DFT-r2SCAN gives Sr2Cu3Ga4Al (P-4m2) (remark: metallic, and in good metals electrons carry most of the heat) a Pugh's ratio B/G of 1.86, a longitudinal elastic wave velocity (v_l) of 4.54 km/s, a sound velocity v_T (shear mode) of 2.54 km/s, a mean sound speed of 2.83 km/s, a T_Debye of 314 K and a minimal lattice thermal conductivity (k_min) of 0.75 W/m·K. r2SCAN+rVV10 predicts that In2Te (Cmcm) (remark: metallic, and in good metals electrons carry most of the heat) has a Pugh's ratio B/G of 2.10, a longitudinal elastic wave velocity (v_l) of 2.92 km/s, a sound velocity v_T (shear mode) of 1.58 km/s, a mean sound speed of 1.76 km/s, a T_Debye of 169 K and a minimal lattice thermal conductivity (k_min) of 0.35 W/m·K. DFT-r2SCAN gives V4CuAlC2 (P-6m2) (remark: metallic, and in good metals electrons carry most of the heat) a Pugh's ratio B/G of 1.87, a longitudinal elastic wave velocity (v_l) of 7.54 km/s, a sound velocity v_T (shear mode) of 4.22 km/s, a mean sound speed of 4.69 km/s, a T_Debye of 618 K and a minimal lattice thermal conductivity (k_min) of 1.7 W/m·K. DFT-r2SCAN predicts that SnSb4O12 (I4/mmm) has a Pugh's ratio B/G of 1.91, a longitudinal elastic wave velocity (v_l) of 6.73 km/s, a sound velocity v_T (shear mode) of 3.74 km/s, a mean sound speed of 4.16 km/s, a T_Debye of 531 K and a minimal lattice thermal conductivity (k_min) of 1.4 W/m·K. DFT-r2SCAN gives CdGaIO6 (P-31c) a Pugh's ratio B/G of 2.37, a longitudinal elastic wave velocity (v_l) of 5.71 km/s, a sound velocity v_T (shear mode) of 2.96 km/s, a mean sound speed of 3.32 km/s, a T_Debye of 430 K and a minimal lattice thermal conductivity (k_min) of 1.2 W/m·K. DFT-r2SCAN gives Nb3AuC (Cmcm) (remark: metallic, and in good metals electrons carry most of the heat) a Pugh's ratio B/G of 3.32, a longitudinal elastic wave velocity (v_l) of 5.32 km/s, a sound velocity v_T (shear mode) of 2.47 km/s, a mean sound speed of 2.78 km/s, a T_Debye of 331 K and a minimal lattice thermal conductivity (k_min) of 0.91 W/m·K. DFT-r2SCAN gives CaSc3(BO3)4 (R32) (remark: metallic, and in good metals electrons carry most of the heat) a Pugh's ratio B/G of 2.81, a longitudinal elastic wave velocity (v_l) of 8.21 km/s, a sound velocity v_T (shear mode) of 4.03 km/s, a mean sound speed of 4.53 km/s, a T_Debye of 606 K and a minimal lattice thermal conductivity (k_min) of 1.8 W/m·K. DFT-r2SCAN predicts that Y3ScMg (C2/m) (remark: metallic, and in good metals electrons carry most of the heat) has a Pugh's ratio B/G of 1.68, a longitudinal elastic wave velocity (v_l) of 4.53 km/s, a sound velocity v_T (shear mode) of 2.61 km/s, a mean sound speed of 2.90 km/s, a T_Debye of 278 K and a minimal lattice thermal conductivity (k_min) of 0.56 W/m·K. DFT-r2SCAN gives Cu2Au7 (P-31m) (remark: metallic, and in good metals electrons carry most of the heat) a Pugh's ratio B/G of 6.24, a longitudinal elastic wave velocity (v_l) of 3.30 km/s, a sound velocity v_T (shear mode) of 1.20 km/s, a mean sound speed of 1.36 km/s, a T_Debye of 160 K and a minimal lattice thermal conductivity (k_min) of 0.49 W/m·K. r2SCAN+rVV10 gives C8H14N2O9Sr (C2/c) a Pugh's ratio B/G of 3.33, a longitudinal elastic wave velocity (v_l) of 4.42 km/s, a sound velocity v_T (shear mode) of 2.04 km/s, a mean sound speed of 2.30 km/s, a T_Debye of 330 K and a minimal lattice thermal conductivity (k_min) of 1.1 W/m·K. DFT-r2SCAN gives CaO2 (C2/c) a Pugh's ratio B/G of 1.85, a longitudinal elastic wave velocity (v_l) of 7.38 km/s, a sound velocity v_T (shear mode) of 4.14 km/s, a mean sound speed of 4.61 km/s, a T_Debye of 594 K and a minimal lattice thermal conductivity (k_min) of 1.6 W/m·K. DFT-r2SCAN gives Y2PdSe (Cmcm) (remark: metallic, and in good metals electrons carry most of the heat) a Pugh's ratio B/G of 2.42, a longitudinal elastic wave velocity (v_l) of 4.51 km/s, a sound velocity v_T (shear mode) of 2.33 km/s, a mean sound speed of 2.60 km/s, a T_Debye of 271 K and a minimal lattice thermal conductivity (k_min) of 0.62 W/m·K. DFT-r2SCAN gives CoNi3 (P4/nmm) (remark: metallic, and in good metals electrons carry most of the heat) a Pugh's ratio B/G of 2.00, a longitudinal elastic wave velocity (v_l) of 6.29 km/s, a sound velocity v_T (shear mode) of 3.44 km/s, a mean sound speed of 3.84 km/s, a T_Debye of 521 K and a minimal lattice thermal conductivity (k_min) of 1.5 W/m·K. DFT-r2SCAN predicts that TiV2Sn (P4_2/mmc) (remark: metallic, and in good metals electrons carry most of the heat) has a Pugh's ratio B/G of 1.97, a longitudinal elastic wave velocity (v_l) of 5.35 km/s, a sound velocity v_T (shear mode) of 2.94 km/s, a mean sound speed of 3.28 km/s, a T_Debye of 382 K and a minimal lattice thermal conductivity (k_min) of 0.96 W/m·K. DFT-r2SCAN predicts that La2(SeO3)3 (Pnma) has a Pugh's ratio B/G of 2.33, a longitudinal elastic wave velocity (v_l) of 4.37 km/s, a sound velocity v_T (shear mode) of 2.29 km/s, a mean sound speed of 2.56 km/s, a T_Debye of 306 K and a minimal lattice thermal conductivity (k_min) of 0.80 W/m·K. r2SCAN+U+rVV10 gives Cs2LiVCl6 (P-3m1) a Pugh's ratio B/G of 1.85, a longitudinal elastic wave velocity (v_l) of 3.17 km/s, a sound velocity v_T (shear mode) of 1.78 km/s, a mean sound speed of 1.98 km/s, a T_Debye of 198 K and a minimal lattice thermal conductivity (k_min) of 0.42 W/m·K.